Crystal & Symmetry & Case & Functional & Remark & Result \\
\hline
Mg$_6$Rh$_2$Pt & No. 164 & +2% biaxial strain in the (0001) plane, other dimensions held & DFT (PBEsol) & - & R at 589 nm 54.44 %; real refractive index (589 nm) 2.489; imaginary refractive index (589 nm) 3.111; real refractive index (193 nm) 0.971; imaginary refractive index (193 nm) 1.493 \\
Al$_4$GeSb$_2$Se & No. 121 & - & HSE06 hybrid DFT & - & conduction-band effective mass 0.17 mₑ \\
C$_{11}$H$_{20}$N$_2$O$_3$ & No. 1 & - & HSE06+D3(BJ) & - & conduction-band effective mass 2.92 mₑ \\
Pt5S2Se4Te4 & P3m1 & - & rev-vdW-DF2 & - & atomic volume 21.6 Å^3/atom \\
Rb$_3$MnO$_4$ & No. 121 & at 0.5 GPa & DFT (PBEsol) & - & largest single-site spin moment (m$_{max}$) 1.394 Bohr magnetons \\
CsFeF6 & R-3 & - & DFT (PBEsol) & - & Debye temperature derived from elastic moduli 165.5 K \\
LaLi$_5$ & No. 216 & - & BEEF-vdW & doubtful: the average over energy may be far from the value at the Fermi level itself, and can even change the other way & density of states N(E) averaged over approximately E$_F$ ± 0.2 eV 0.687 states/eV per atom \\
SiBr4 & I-43m & - & MGGAC & - & calculated min. direct gap 5.561 eV \\